Computed values

VMoO5F (Pc, No. 7) by r2SCAN -> compression modulus 35 GPa
rutile (TiO2) by r2SCAN -> compression modulus 235 GPa [measured: bulk modulus = 209 GPa (rutile, ultrasonic)]
MgHgSi (F-43m, No. 216) by r2SCAN -> compression modulus 61 GPa
YTh5N4 (P-3m1, No. 164) by r2SCAN -> compression modulus 104 GPa
AlCr2V3O12 (C2/m, No. 12) by r²SCAN+U -> compression modulus 167 GPa
Cd3Ga2Si2P4S4 (P-4, No. 81) by r2SCAN -> compression modulus 52 GPa
KNaLiAs (P-3m1, No. 164) by r2SCAN -> compression modulus 19 GPa
Ba2Si5N8 (Pmn2_1, No. 31) by r2SCAN -> compression modulus 174 GPa
ScCoSn (P-62m, No. 189) by r2SCAN -> compression modulus 108 GPa
Cu3Mo3AsS3 (R-3) by r2SCAN -> compression modulus 120 GPa
TaW2Si6 (C222, No. 21) by r2SCAN -> compression modulus 222 GPa
CaNiBN (P4/nmm) by r2SCAN -> compression modulus 139 GPa
ZnGaAl2 (R3m, No. 160) by r²SCAN+rVV10 -> compression modulus 86 GPa
Al6Sb4Te3 (R3, No. 146) by r²SCAN+rVV10 -> compression modulus 42 GPa
Hf4CN3 (P-3m1) by r2SCAN -> compression modulus 260 GPa
Ba4PtP2 (I-42d, No. 122) by r²SCAN+rVV10 -> compression modulus 37 GPa